Simulation summary

* CoHfNiSi$_2$ (I$\bar{4}$m2, no. 119): r²SCAN magnetic moment 0.2 μB per atom
* BiMn$_2$O$_6$Sb (R3, no. 146), FM: SCAN magnetic moment 0.8 μB per atom
* Fe$_3$LaSi$_2$ (P6/mmm, no. 191), (0001) biaxial strain, ε = -2.4%: rSCAN magnetic moment 0.0 μB per atom
* RbZnCrF6 (Imma): PBE+U magnetic moment 0.3 μB per atom
* BiCo$_4$NaO$_7$ (Cmc2$_1$, no. 36): r²SCAN magnetic moment 0.0 μB per atom
* F$_8$Mn$_3$Ni (P$\bar{4}$2m, no. 111): GGA-PBE magnetic moment 0.2 μB per atom
* B$_2$FeNi$_3$ (Fmm2, no. 42), under biaxial strain of +1.5% in the (100) plane, other dimensions fixed: GGA-PBEsol magnetic moment 0.4 μB per atom
* SrYFe4O7 (C2): r²SCAN magnetic moment 0.0 μB per atom
* Co$_3$Cu$_2$Ni$_3$ (P$\bar{4}$m2, no. 115): GGA-PBEsol magnetic moment 0.8 μB per atom
* BiCrO$_8$S$_2$ (Aem2, no. 39): PBE+U magnetic moment 0.1 μB per atom
* BiCrMoSb$_3$ (Pm, no. 6), uniaxial [100] strain of +2.4%: r²SCAN magnetic moment 0.8 μB per atom
* Cd$_2$O$_8$PbV$_2$ (R$\bar{3}$m, no. 166): r²SCAN magnetic moment 0.0 μB per atom